gaseous SiFI2, name: fluorodiiodosilyl radical / PBE0-D3(BJ)//ωB97X-D3(BJ) (remark: not checked against measurements) / vertical ionization energy: 8.54 eV / vertical electron affinity: 2.08 eV / adiabatic electron affinity: 2.99 eV / anion vertical detachment energy: 3.51 eV
gaseous Mo(EtCp)(CO)(NO), name: carbonyl(ethylcyclopentadienyl)(nitrosyl)molybdenum / r²SCAN-D4//ωB97X-D3(BJ) (remark: not checked against measurements; the double hybrid and the other functionals disagree) / vertical ionization energy: 7.04 eV / adiabatic ionization energy: 6.77 eV
gaseous GeF(NH2)3, name: triaminofluorogermane / PBE0-D3(BJ)//ωB97X-D3(BJ) (remark: not checked against measurements) / vertical ionization energy: 9.83 eV / adiabatic ionization energy: 8.91 eV
gaseous TiOF, name: fluorooxotitanium / r²SCAN-D4//ωB97X-D3(BJ) (remark: not checked against measurements; an electronic state is unsure) / vertical ionization energy: 8.39 eV / adiabatic ionization energy: 7.70 eV / vertical electron affinity: 1.38 eV
gaseous CFClBr, name: bromochlorofluoromethyl radical / r²SCAN-D4//ωB97X-D3(BJ) (remark: not checked against measurements) / vertical ionization energy: 8.99 eV / vertical electron affinity: 0.57 eV / adiabatic electron affinity: 2.12 eV / anion vertical detachment energy: 3.22 eV
gaseous GeHMe3, name: trimethylgermane / B2GP-PLYP-D3(BJ)//ωB97X-D3(BJ) (remark: not checked against measurements) / vertical ionization energy: 10.38 eV / adiabatic ionization energy: 9.25 eV
gaseous SiF(OH), name: fluoro(hydroxo)silicon / r²SCAN-D4//ωB97X-D3(BJ) (remark: not checked against measurements) / vertical ionization energy: 10.20 eV / adiabatic ionization energy: 9.57 eV
gaseous HfCl3(NH3), name: amminetrichlorohafnium / CCSD(T)//ωB97X-D3(BJ) (remark: not checked against measurements) / vertical ionization energy: 6.81 eV / adiabatic ionization energy: 5.87 eV / vertical electron affinity: 0.80 eV / adiabatic electron affinity: 1.11 eV / anion vertical detachment energy: 1.35 eV